[DFT (r2SCAN)] TaP (space group P-6m2, no. 187), on the lattice of MoP: DOS near E_F (about ±0.2 eV) = 0.139 states/eV per atom
[rev-vdW-DF2] NaC12, sheet (remark: doubtful): DOS near E_F (about ±0.2 eV) = 0.093 states/eV per atom
[DFT-LDA] C15 TaV2 (space group Fd-3m): DOS near E_F (about ±0.2 eV) = 1.384 states/eV per atom
[rVV10] Fe₂PdMn (space group P3m1, no. 156), +1% biaxial strain in the (0001) plane (remark: not the ground state; doubtful): DOS near E_F (about ±0.2 eV) = 1.237 states/eV per atom, average Fermi velocity = 2.540 10⁵ m/s, degree of spin polarisation around E_F = -19.48 %, maximum local spin moment = 2.605 μ_B, E(ε) − E(0) = -13.67 meV per atom, average in-plane normal stress (+ tensile, − compressive) = 1.532 GPa
[DFT (PBEsol)] HfZr2NbN4 (space group Cmmm), +0.75% biaxial strain in the (001) plane: DOS near E_F (about ±0.2 eV) = 0.364 states/eV per atom, E(ε) − E(0) = 2.022 meV per atom, average in-plane normal stress (+ tensile, − compressive) = 4.045 GPa
[optB88-vdW] HfZr2N3 (space group Immm), +2% biaxial strain in the (100) plane, other dimensions held: DOS near E_F (about ±0.2 eV) = 0.336 states/eV per atom
[DFT (PBEsol)] TiNbCu₄Al₂ (space group P4/mmm, no. 123): DOS near E_F (about ±0.2 eV) = 0.495 states/eV per atom
[vdW-DF-C09] B2 MgAg (space group Pm-3m), at 8 GPa: DOS near E_F (about ±0.2 eV) = 0.256 states/eV per atom, average Fermi velocity = 13.67 10⁵ m/s
[DFT-LDA] GeSi₃C₃Sn (space group P3m1, no. 156), at 12 GPa: DOS near E_F (about ±0.2 eV) = 0.176 states/eV per atom
[DFT-LDA] CdSn₃O₄ (space group Pmm2, no. 25), at 6 GPa (remark: doubtful): DOS near E_F (about ±0.2 eV) = 0.141 states/eV per atom
[DFT (PBEsol)] rocksalt VN: DOS near E_F (about ±0.2 eV) = 0.832 states/eV per atom, average Fermi velocity = 4.450 10⁵ m/s, energy relative to the WC-type phase = 210.6 meV per atom
[revTPSS] ordered W₀.₅Mo₀.₅Ge₀.₅Si₁.₅ (space group P4mm, no. 99), +1% biaxial strain in the (001) plane: DOS near E_F (about ±0.2 eV) = 0.102 states/eV per atom
[TPSS] rocksalt HfC, -2% uniaxial strain along [001]: DOS near E_F (about ±0.2 eV) = 0.139 states/eV per atom, E(ε) − E(0) = 8.556 meV per atom, longitudinal stress in uniaxial tension (+) or compression (−) = -11.09 GPa
[LAK] ordered PdNiGe₀.₅Si₁.₅ (space group Pm, no. 6): DOS near E_F (about ±0.2 eV) = 0.315 states/eV per atom
[DFT (PBE)] Fe₄CoPdNi₂ (space group Amm2, no. 38), +4.5% biaxial strain in the (001) plane: DOS near E_F (about ±0.2 eV) = 0.954 states/eV per atom, degree of spin polarisation around E_F = -70.23 %, maximum local spin moment = 2.937 μ_B
[DFT (PBEsol)] B2 AlCo (space group Pm-3m) (remark: doubtful: the average over energy may be far from the value at the Fermi level itself, and can even change the other way): DOS near E_F (about ±0.2 eV) = 0.500 states/eV per atom
[LAK] C11b WSi₂, +2.4% uniaxial strain along [110], other dimensions held: DOS near E_F (about ±0.2 eV) = 0.067 states/eV per atom
[DFT (PBE)] Hf₂Nb₂VC₅ (space group R3m, no. 160), at 1.5 GPa: DOS near E_F (about ±0.2 eV) = 0.336 states/eV per atom
[DFT (PBEsol)] TiPtSe₂Te₂ (space group P-3m1, no. 164), at 3 GPa: DOS near E_F (about ±0.2 eV) = 0.627 states/eV per atom, maximum local spin moment = 0.000 μ_B
[DFT (PBEsol)] Ru₂CoNiAl₄ (space group Cmmm, no. 65), -3% biaxial strain in the (001) plane: DOS near E_F (about ±0.2 eV) = 0.519 states/eV per atom, E(ε) − E(0) = 25.06 meV per atom, average in-plane normal stress (+ tensile, − compressive) = -10.60 GPa
[AM05] PbGeCO (space group P3m1, no. 156) (remark: doubtful): DOS near E_F (about ±0.2 eV) = 0.170 states/eV per atom
[r2SCAN+rVV10] In₄C₂Ge (space group R3m, no. 160), at 2 GPa: DOS near E_F (about ±0.2 eV) = 0.263 states/eV per atom
[rVV10] SnIn₂Se₂Te₂, ultrathin sheet: DOS near E_F (about ±0.2 eV) = 0.327 states/eV per atom
[RPBE] ordered NiGe₀.₅Si₀.₅ (space group P2₁/m, no. 11), -1.6% biaxial strain in the (100) plane: DOS near E_F (about ±0.2 eV) = 0.319 states/eV per atom, average in-plane normal stress (+ tensile, − compressive) = -2.390 GPa
[vdW-DF-cx] Ti2SiGe (space group Immm): DOS near E_F (about ±0.2 eV) = 0.619 states/eV per atom, average Fermi velocity = 3.420 10⁵ m/s
[LAK] alpha-LiBi: DOS near E_F (about ±0.2 eV) = 0.333 states/eV per atom, average Fermi velocity = 13.01 10⁵ m/s, free-carrier plasma energy averaged over all directions = 8.349 eV, intraband plasma energy for polarisation parallel to the basal plane = 9.411 eV, intraband plasma energy for polarisation parallel to the c axis = 5.654 eV, (ρλ)_avg over directions = 10.38 10⁻¹⁶ Ω m²
[DFT-LDA] MnCo4Ni3 (space group P-4m2): DOS near E_F (about ±0.2 eV) = 1.137 states/eV per atom, degree of spin polarisation around E_F = -18.31 %, maximum local spin moment = 2.760 μ_B
[DFT (PBE)] TaRuRhCo (space group Pmmm), at 2.5 GPa: DOS near E_F (about ±0.2 eV) = 0.935 states/eV per atom, average Fermi velocity = 3.744 10⁵ m/s
[DFT (PBEsol)] TiHfCN (space group P4/mmm, no. 123), -2% biaxial strain in the (001) plane: DOS near E_F (about ±0.2 eV) = 0.268 states/eV per atom, average Fermi velocity = 7.165 10⁵ m/s, E(ε) − E(0) = 20.66 meV per atom, average in-plane normal stress (+ tensile, − compressive) = -16.09 GPa
[DFT (PBE)] Hf₂Zn (space group I4/mmm, no. 139): DOS near E_F (about ±0.2 eV) = 0.737 states/eV per atom, average Fermi velocity = 3.897 10⁵ m/s, Voigt–Reuss–Hill shear modulus = 56.00 GPa, Young's modulus E in the Hill approximation = 143.7 GPa, stiffness matrix element C11 = 177.3 GPa, stiffness matrix element C12 = 60.83 GPa
[DFT (PBE)] Li2BiAsO6 (space group P4/m), at 6 GPa (remark: doubtful): DOS near E_F (about ±0.2 eV) = 0.092 states/eV per atom
[DFT (PBEsol)] Pd, -0.5% uniaxial strain along [111]: DOS near E_F (about ±0.2 eV) = 2.135 states/eV per atom, average Fermi velocity = 2.963 10⁵ m/s, E(ε) − E(0) = 0.244 meV per atom, longitudinal stress in uniaxial tension (+) or compression (−) = -1.024 GPa